Compound; Space group; Functional; Result
Cd2SnGeAs4; I-42m; r²SCAN+rVV10; "11 component of the elastic stiffness tensor in Voigt notation 79.7 GPa; 12 component of the elastic stiffness tensor in Voigt notation 49.3 GPa; 13 component of the elastic stiffness tensor in Voigt notation 48.8 GPa; 33 component of the elastic stiffness tensor in Voigt notation 89.9 GPa; 44 component of the elastic stiffness tensor in Voigt notation 34.1 GPa; 66 component of the elastic stiffness tensor in Voigt notation 33.8 GPa"
BaGa2As2; P21/c; r²SCAN+rVV10; "44 component of the elastic stiffness tensor in Voigt notation 43.5 GPa; 55 component of the elastic stiffness tensor in Voigt notation 38.8 GPa; 66 component of the elastic stiffness tensor in Voigt notation 27.0 GPa; 15 component of the elastic stiffness tensor in Voigt notation -22.9 GPa; 25 component of the elastic stiffness tensor in Voigt notation 10.6 GPa; 35 component of the elastic stiffness tensor in Voigt notation -4.0 GPa"
layered perovskite potassium tetrafluoromanganate(II); -; r²SCAN+U; "11 component of the elastic stiffness tensor in Voigt notation 92.3 GPa; 12 component of the elastic stiffness tensor in Voigt notation 21.8 GPa; 13 component of the elastic stiffness tensor in Voigt notation 30.0 GPa; 33 component of the elastic stiffness tensor in Voigt notation 89.4 GPa; 44 component of the elastic stiffness tensor in Voigt notation 16.7 GPa; 66 component of the elastic stiffness tensor in Voigt notation 17.0 GPa"
Mn2FeSnO6; P1; r²SCAN+U; "45 component of the elastic stiffness tensor in Voigt notation -1.2 GPa; 46 component of the elastic stiffness tensor in Voigt notation -11.0 GPa; 56 component of the elastic stiffness tensor in Voigt notation -10.8 GPa"
YRu2As2; I4/mmm; r²SCAN; "11 component of the elastic stiffness tensor in Voigt notation 256 GPa; 12 component of the elastic stiffness tensor in Voigt notation 124 GPa; 13 component of the elastic stiffness tensor in Voigt notation 92.8 GPa; 33 component of the elastic stiffness tensor in Voigt notation 210 GPa; 44 component of the elastic stiffness tensor in Voigt notation 56.5 GPa; 66 component of the elastic stiffness tensor in Voigt notation 110 GPa"
Sc2RhSn; P4/mmm; r²SCAN; "11 component of the elastic stiffness tensor in Voigt notation 158 GPa; 12 component of the elastic stiffness tensor in Voigt notation 51.2 GPa; 13 component of the elastic stiffness tensor in Voigt notation 81.2 GPa; 33 component of the elastic stiffness tensor in Voigt notation 136 GPa; 44 component of the elastic stiffness tensor in Voigt notation 34.6 GPa; 66 component of the elastic stiffness tensor in Voigt notation 27.0 GPa"
La4Ag3Zn; P4/mmm; r²SCAN; "11 component of the elastic stiffness tensor in Voigt notation 73.0 GPa; 12 component of the elastic stiffness tensor in Voigt notation 43.9 GPa; 13 component of the elastic stiffness tensor in Voigt notation 43.8 GPa; 33 component of the elastic stiffness tensor in Voigt notation 71.0 GPa; 44 component of the elastic stiffness tensor in Voigt notation 24.6 GPa; 66 component of the elastic stiffness tensor in Voigt notation 27.0 GPa"
Au4SnSb; P1; r²SCAN; "11 component of the elastic stiffness tensor in Voigt notation 102 GPa; 12 component of the elastic stiffness tensor in Voigt notation 87.4 GPa; 13 component of the elastic stiffness tensor in Voigt notation 82.6 GPa; 22 component of the elastic stiffness tensor in Voigt notation 129 GPa; 23 component of the elastic stiffness tensor in Voigt notation 84.4 GPa; 33 component of the elastic stiffness tensor in Voigt notation 101 GPa"